Relaxed structures from a DFT study of the ligand transfer F* + Ga(CH3)3 → CH3* + GaF(CH3)2, which hands CH3 to a top Hf atom (originally bonded to 5 F and 1 O) on amorphous HfO2 with 6.7 F per nm²

They can include metastable forms and reference structures, such as a clean host or a free molecule. Learned potentials proposed many of the starting structures, and made any amorphous part.

A slab (C3F8GaH15Hf28O55), relaxed in r2SCAN+rVV10 with the first 49 atoms held:
110
Lattice="11.0452 0 0 -0.3012 10.8186 0 0 0 30" pbc="T T F"
H 3.936 6.808 6
O 4.147 7.473 6.655
H 0.503 1.544 7.021
H 2.618 3.776 7.005
O 1.034 0.885 7.479
O 1.971 3.436 7.627
H 6.892 8.544 7.691
O 1.544 9.102 7.87
O 9.528 8.735 8.066
Hf 3.057 7.979 8.209
H 4.377 10.627 8.22
O 2.018 6.307 8.3
O 4.565 9.685 8.312
O 6.901 8.257 8.61
Hf -0.088 9.996 8.559
O 10.165 4.413 8.75
Hf 2.333 1.742 8.914
O 4.261 1.958 8.916
Hf 1.026 4.792 8.981
H 6.879 6.044 8.958
O 9.872 0.572 9.287
O 6.962 5.309 9.578
O 7.571 2.533 9.751
Hf 8.725 8.243 9.782
O 1.72 0.124 9.932
Hf 5.617 9.168 10.042
O 1.548 3.061 10.13
Hf 8.717 4.309 10.109
O 3.958 7.954 10.117
Hf 5.618 2.347 10.356
O 9.403 6.454 10.389
O 10.53 9.066 10.431
O 5.564 0.263 10.567
Hf 8.797 1.012 10.78
O 7.66 9.826 10.836
O 0.983 5.385 10.872
O 5.046 4.194 10.951
O 6.887 7.56 10.973
O 9.74 2.813 11.216
Hf 6.206 5.764 11.69
O 1.466 8.172 11.661
Hf 0.733 10.249 11.7
Hf -0.152 6.857 11.828
Hf 0.517 3.438 11.92
O 7.726 4.499 11.956
O 4.279 2.079 12.061
O 6.846 1.814 12.203
Hf 3.387 7.977 12.179
O 5.192 9.052 12.168
O 9.962 0.187 12.26
O 0.994 1.502 12.349
O 4.184 6.151 12.359
O 10.291 5.044 12.611
O 2.793 10.206 12.597
Hf 5.146 0.31 12.67
Hf 7.384 8.712 12.734
Hf 4.029 3.965 12.8
O 9.412 8.125 12.798
O 2.044 4.124 13.179
O 6.869 6.84 13.387
O 6.671 10.442 13.526
Hf 7.383 3.168 13.622
O 5.773 4.38 13.64
O 0.432 9.9 13.713
O 0.39 6.863 13.925
Hf 10.758 1.08 13.989
O -0.033 3.157 14.242
O 2.963 8.104 14.229
O 8.826 1.798 14.31
O 3.784 2.785 14.541
O 4.437 0.173 14.621
Hf 10.28 5.131 14.594
Hf 10.138 8.613 14.748
Hf 2.222 10.113 14.736
O 8.29 4.746 14.771
O 7.906 8.685 14.889
O 1.553 1.195 15.033
O 6.45 1.86 15.122
Hf 1.911 3.338 15.121
Hf 7.882 0.186 15.177
Hf 7.5 6.631 15.249
O 9.588 10.522 15.333
O 3.291 5.251 15.372
Hf 1.88 6.868 15.392
O 9.492 6.829 15.616
F 5.461 7.195 15.67
O 0.828 5.039 15.841
O 0.949 8.638 15.854
Hf 4.635 1.71 15.953
F 5.24 3.736 16.561
F 2.976 10.764 16.689
Hf 4.612 5.639 16.766
F 2.852 2.719 16.871
F 6.798 10.691 16.921
F 6.765 5.744 16.976
F 3.113 7.132 17.056
H 5.105 8.825 17.584
H 6.105 1.775 17.829
C 5.196 1.584 18.419
H 4.69 2.527 18.628
F 4.191 5.283 18.583
C 4.832 9.064 18.613
Ga 3.752 10.695 18.635
H 1.592 0.325 18.922
H 4.301 8.225 19.061
H 5.76 9.238 19.163
H 5.677 1.302 19.366
C 2.425 0.282 19.627
H 2.491 1.25 20.124
H 1.899 10.338 20.373

A slab (C3F8GaH15Hf28O55), relaxed in r2SCAN+rVV10 with the first 49 atoms held:
110
Lattice="11.0452 0 0 -0.3012 10.8186 0 0 0 30" pbc="T T F"
H 3.936 6.808 6
O 4.147 7.473 6.655
H 0.503 1.544 7.021
H 2.618 3.776 7.005
O 1.034 0.885 7.479
O 1.971 3.436 7.627
H 6.892 8.544 7.691
O 1.544 9.102 7.87
O 9.528 8.735 8.066
Hf 3.057 7.979 8.209
H 4.377 10.627 8.22
O 2.018 6.307 8.3
O 4.565 9.685 8.312
O 6.901 8.257 8.61
Hf -0.088 9.996 8.559
O 10.165 4.413 8.75
Hf 2.333 1.742 8.914
O 4.261 1.958 8.916
Hf 1.026 4.792 8.981
H 6.879 6.044 8.958
O 9.872 0.572 9.287
O 6.962 5.309 9.578
O 7.571 2.533 9.751
Hf 8.725 8.243 9.782
O 1.72 0.124 9.932
Hf 5.617 9.168 10.042
O 1.548 3.061 10.13
Hf 8.717 4.309 10.109
O 3.958 7.954 10.117
Hf 5.618 2.347 10.356
O 9.403 6.454 10.389
O 10.53 9.066 10.431
O 5.564 0.263 10.567
Hf 8.797 1.012 10.78
O 7.66 9.826 10.836
O 0.983 5.385 10.872
O 5.046 4.194 10.951
O 6.887 7.56 10.973
O 9.74 2.813 11.216
Hf 6.206 5.764 11.69
O 1.466 8.172 11.661
Hf 0.733 10.249 11.7
Hf -0.152 6.857 11.828
Hf 0.517 3.438 11.92
O 7.726 4.499 11.956
O 4.279 2.079 12.061
O 6.846 1.814 12.203
Hf 3.387 7.977 12.179
O 5.192 9.052 12.168
O 9.948 0.183 12.264
O 0.978 1.496 12.349
O 4.185 6.144 12.365
O 10.296 5.044 12.609
O 2.777 10.198 12.582
Hf 5.159 0.318 12.651
Hf 7.394 8.706 12.739
Hf 4.047 3.952 12.828
O 9.409 8.12 12.819
O 2.06 4.089 13.18
O 6.867 6.837 13.386
O 6.709 10.46 13.506
Hf 7.396 3.175 13.612
O 5.783 4.39 13.669
O 0.417 9.9 13.728
O 0.406 6.853 13.928
Hf 10.737 1.065 13.994
O -0.044 3.149 14.232
O 2.974 8.096 14.233
O 8.805 1.778 14.329
O 4.46 0.135 14.557
O 3.797 2.721 14.586
Hf 10.299 5.133 14.593
Hf 2.234 10.113 14.747
O 8.315 4.738 14.751
Hf 10.136 8.619 14.774
O 7.869 8.677 14.917
O 1.527 1.191 15.027
O 6.431 1.902 15.028
Hf 1.907 3.305 15.109
Hf 7.808 0.208 15.178
Hf 7.502 6.608 15.24
O 3.308 5.189 15.356
Hf 1.904 6.855 15.399
O 9.53 10.517 15.357
O 9.491 6.826 15.616
F 5.488 7.154 15.745
O 0.846 5.021 15.84
O 0.955 8.613 15.858
Hf 4.673 1.596 15.956
F 3.02 10.81 16.601
F 6.472 0.058 16.693
F 5.198 3.573 16.71
Hf 4.645 5.54 16.749
F 2.791 2.692 16.913
F 6.784 5.583 16.902
F 3.172 7.069 17.046
H 0.76 0.702 17.742
H 4.843 0.705 18.285
F 4.317 5.327 18.602
C 1.249 0.517 18.705
H 1.384 10.338 18.653
H 5.148 2.42 18.779
C 4.538 1.529 18.946
Ga 2.584 1.922 19.026
H 1.619 4.276 19.068
H 0.477 0.53 19.478
C 2.001 3.607 19.845
H 4.85 1.149 19.925
H 2.807 4.135 20.352
H 1.188 3.433 20.552

A slab (C3F8GaH15Hf28O55), relaxed in r2SCAN+rVV10 with the first 49 atoms held:
110
Lattice="11.0452 0 0 -0.3012 10.8186 0 0 0 30" pbc="T T F"
H 3.936 6.808 6
O 4.147 7.473 6.655
H 0.503 1.544 7.021
H 2.618 3.776 7.005
O 1.034 0.885 7.479
O 1.971 3.436 7.627
H 6.892 8.544 7.691
O 1.544 9.102 7.87
O 9.528 8.735 8.066
Hf 3.057 7.979 8.209
H 4.377 10.627 8.22
O 2.018 6.307 8.3
O 4.565 9.685 8.312
O 6.901 8.257 8.61
Hf -0.088 9.996 8.559
O 10.165 4.413 8.75
Hf 2.333 1.742 8.914
O 4.261 1.958 8.916
Hf 1.026 4.792 8.981
H 6.879 6.044 8.958
O 9.872 0.572 9.287
O 6.962 5.309 9.578
O 7.571 2.533 9.751
Hf 8.725 8.243 9.782
O 1.72 0.124 9.932
Hf 5.617 9.168 10.042
O 1.548 3.061 10.13
Hf 8.717 4.309 10.109
O 3.958 7.954 10.117
Hf 5.618 2.347 10.356
O 9.403 6.454 10.389
O 10.53 9.066 10.431
O 5.564 0.263 10.567
Hf 8.797 1.012 10.78
O 7.66 9.826 10.836
O 0.983 5.385 10.872
O 5.046 4.194 10.951
O 6.887 7.56 10.973
O 9.74 2.813 11.216
Hf 6.206 5.764 11.69
O 1.466 8.172 11.661
Hf 0.733 10.249 11.7
Hf -0.152 6.857 11.828
Hf 0.517 3.438 11.92
O 7.726 4.499 11.956
O 4.279 2.079 12.061
O 6.846 1.814 12.203
Hf 3.387 7.977 12.179
O 5.192 9.052 12.168
O 9.965 0.184 12.256
O 0.994 1.502 12.342
O 4.189 6.147 12.362
O 10.289 5.046 12.606
O 2.796 10.204 12.583
Hf 5.131 0.303 12.659
Hf 7.385 8.71 12.735
Hf 4.022 3.963 12.803
O 9.409 8.12 12.8
O 2.039 4.131 13.174
O 6.848 6.842 13.398
O 6.687 10.448 13.512
Hf 7.371 3.171 13.621
O 5.767 4.369 13.664
O 0.435 9.902 13.718
O 0.393 6.864 13.926
Hf 10.766 1.08 13.981
O -0.042 3.16 14.236
O 2.966 8.102 14.228
O 8.818 1.789 14.292
O 3.774 2.784 14.532
O 4.459 0.141 14.599
Hf 10.285 5.136 14.587
O 8.298 4.743 14.75
Hf 10.143 8.617 14.748
Hf 2.229 10.115 14.765
O 7.904 8.69 14.89
O 1.548 1.207 15.014
Hf 1.908 3.341 15.118
Hf 7.879 0.214 15.152
O 6.458 1.799 15.187
Hf 7.504 6.631 15.248
O 9.583 10.532 15.325
O 3.284 5.233 15.372
Hf 1.896 6.865 15.398
O 9.489 6.831 15.62
O 0.824 5.041 15.847
F 5.54 7.264 15.823
O 0.944 8.628 15.86
Hf 4.566 1.66 15.965
F 2.953 10.811 16.63
F 5.194 3.65 16.663
Hf 4.653 5.584 16.733
F 2.824 2.698 16.876
F 6.798 5.621 16.928
F 3.175 7.152 17.015
F 7.078 10.606 17.08
F 5.277 1.251 17.88
H 4.615 9.026 17.98
Ga 6.427 0.019 18.825
C 4.101 5.306 18.839
H 3.09 4.887 18.902
C 5.16 9.17 18.913
H 5.853 8.339 19.059
H 7.853 2.049 19.183
H 4.78 4.598 19.326
H 4.099 6.245 19.398
H 4.441 9.161 19.732
C 7.621 1.18 19.799
H 8.55 0.666 20.048
H 7.163 1.526 20.725

A slab (C3F8GaH15Hf28O55), relaxed in r2SCAN+rVV10 with the first 49 atoms held:
110
Lattice="11.0452 0 0 -0.3012 10.8186 0 0 0 30" pbc="T T F"
H 3.936 6.808 6
O 4.147 7.473 6.655
H 0.503 1.544 7.021
H 2.618 3.776 7.005
O 1.034 0.885 7.479
O 1.971 3.436 7.627
H 6.892 8.544 7.691
O 1.544 9.102 7.87
O 9.528 8.735 8.066
Hf 3.057 7.979 8.209
H 4.377 10.627 8.22
O 2.018 6.307 8.3
O 4.565 9.685 8.312
O 6.901 8.257 8.61
Hf -0.088 9.996 8.559
O 10.165 4.413 8.75
Hf 2.333 1.742 8.914
O 4.261 1.958 8.916
Hf 1.026 4.792 8.981
H 6.879 6.044 8.958
O 9.872 0.572 9.287
O 6.962 5.309 9.578
O 7.571 2.533 9.751
Hf 8.725 8.243 9.782
O 1.72 0.124 9.932
Hf 5.617 9.168 10.042
O 1.548 3.061 10.13
Hf 8.717 4.309 10.109
O 3.958 7.954 10.117
Hf 5.618 2.347 10.356
O 9.403 6.454 10.389
O 10.53 9.066 10.431
O 5.564 0.263 10.567
Hf 8.797 1.012 10.78
O 7.66 9.826 10.836
O 0.983 5.385 10.872
O 5.046 4.194 10.951
O 6.887 7.56 10.973
O 9.74 2.813 11.216
Hf 6.206 5.764 11.69
O 1.466 8.172 11.661
Hf 0.733 10.249 11.7
Hf -0.152 6.857 11.828
Hf 0.517 3.438 11.92
O 7.726 4.499 11.956
O 4.279 2.079 12.061
O 6.846 1.814 12.203
Hf 3.387 7.977 12.179
O 5.192 9.052 12.168
O 9.966 0.184 12.256
O 0.995 1.503 12.342
O 4.191 6.148 12.364
O 10.29 5.046 12.607
O 2.796 10.203 12.581
Hf 5.132 0.303 12.659
Hf 7.386 8.709 12.734
Hf 4.022 3.963 12.804
O 9.41 8.121 12.801
O 2.038 4.13 13.173
O 6.853 6.841 13.398
O 6.687 10.447 13.51
Hf 7.372 3.172 13.618
O 5.768 4.369 13.662
O 0.438 9.903 13.719
O 0.395 6.865 13.927
Hf 10.768 1.08 13.982
O -0.042 3.16 14.239
O 2.965 8.104 14.228
O 8.817 1.787 14.292
O 3.774 2.783 14.53
O 4.458 0.139 14.596
Hf 10.285 5.136 14.59
Hf 10.145 8.618 14.749
O 8.298 4.739 14.755
Hf 2.231 10.116 14.767
O 7.906 8.693 14.893
O 1.548 1.21 15.014
Hf 1.908 3.343 15.118
Hf 7.883 0.211 15.15
O 6.457 1.795 15.184
Hf 7.507 6.632 15.25
O 9.587 10.533 15.326
O 3.283 5.234 15.366
Hf 1.896 6.868 15.401
O 9.491 6.831 15.619
O 0.825 5.042 15.848
F 5.542 7.262 15.814
O 0.944 8.629 15.862
Hf 4.561 1.658 15.963
F 3.256 0.012 16.629
F 5.203 3.658 16.644
Hf 4.654 5.587 16.725
F 2.828 2.708 16.876
F 6.801 5.624 16.927
F 3.182 7.151 17.015
F 7.099 10.653 17.099
H 7.9 2.877 17.224
F 5.306 1.305 17.877
C 8.088 2.571 18.255
H 9.152 2.374 18.392
Ga 7.032 1.005 18.682
C 4.126 5.313 18.839
H 7.812 3.407 18.899
H 3.092 4.962 18.928
H 4.769 4.562 19.31
H 4.198 6.246 19.407
H 5.698 9.781 19.687
C 6.375 10.541 20.077
H 7.293 10.059 20.417
H 6.202 0.2 20.935

A slab (CF7H9Hf28O55), relaxed in r2SCAN+rVV10 with the first 49 atoms held:
100
Lattice="11.0452 0 0 -0.3012 10.8186 0 0 0 30" pbc="T T F"
H 3.936 6.808 6
O 4.147 7.473 6.655
H 0.503 1.544 7.021
H 2.618 3.776 7.005
O 1.034 0.885 7.479
O 1.971 3.436 7.627
H 6.892 8.544 7.691
O 1.544 9.102 7.87
O 9.528 8.735 8.066
Hf 3.057 7.979 8.209
H 4.377 10.627 8.22
O 2.018 6.307 8.3
O 4.565 9.685 8.312
O 6.901 8.257 8.61
Hf -0.088 9.996 8.559
O 10.165 4.413 8.75
Hf 2.333 1.742 8.914
O 4.261 1.958 8.916
Hf 1.026 4.792 8.981
H 6.879 6.044 8.958
O 9.872 0.572 9.287
O 6.962 5.309 9.578
O 7.571 2.533 9.751
Hf 8.725 8.243 9.782
O 1.72 0.124 9.932
Hf 5.617 9.168 10.042
O 1.548 3.061 10.13
Hf 8.717 4.309 10.109
O 3.958 7.954 10.117
Hf 5.618 2.347 10.356
O 9.403 6.454 10.389
O 10.53 9.066 10.431
O 5.564 0.263 10.567
Hf 8.797 1.012 10.78
O 7.66 9.826 10.836
O 0.983 5.385 10.872
O 5.046 4.194 10.951
O 6.887 7.56 10.973
O 9.74 2.813 11.216
Hf 6.206 5.764 11.69
O 1.466 8.172 11.661
Hf 0.733 10.249 11.7
Hf -0.152 6.857 11.828
Hf 0.517 3.438 11.92
O 7.726 4.499 11.956
O 4.279 2.079 12.061
O 6.846 1.814 12.203
Hf 3.387 7.977 12.179
O 5.192 9.052 12.168
O 9.942 0.185 12.271
O 0.973 1.496 12.354
O 4.182 6.144 12.36
Hf 5.16 0.322 12.65
O 10.299 5.04 12.61
O 2.768 10.194 12.583
Hf 7.389 8.706 12.744
Hf 4.037 3.96 12.815
O 9.404 8.116 12.821
O 2.05 4.093 13.187
O 6.85 6.841 13.395
O 6.703 10.459 13.515
Hf 7.39 3.179 13.609
O 5.776 4.396 13.659
O 0.411 9.893 13.731
O 0.401 6.853 13.933
Hf 10.736 1.062 14.001
O 2.975 8.085 14.23
O 8.799 1.778 14.343
O -0.042 3.143 14.255
O 3.797 2.725 14.54
O 4.445 0.109 14.552
Hf 10.301 5.131 14.596
O 8.316 4.738 14.743
Hf 10.127 8.614 14.774
Hf 2.224 10.104 14.758
O 7.866 8.674 14.92
O 1.537 1.173 15.031
O 6.405 1.903 14.982
Hf 1.918 3.304 15.13
Hf 7.789 0.224 15.186
Hf 7.493 6.604 15.247
O 3.306 5.155 15.374
Hf 1.916 6.848 15.404
O 9.519 10.515 15.362
O 9.484 6.822 15.625
O 0.847 5.023 15.849
F 5.53 7.174 15.846
Hf 4.63 1.602 15.91
O 0.958 8.608 15.864
F 3.356 0.016 16.645
F 6.453 0.158 16.734
Hf 4.667 5.477 16.748
F 5.219 3.494 16.808
F 2.867 2.633 16.868
F 6.8 5.509 16.891
F 3.203 7.071 17.014
H 3.079 4.891 18.933
C 4.106 5.264 18.855
H 4.758 4.552 19.37
H 4.139 6.221 19.384
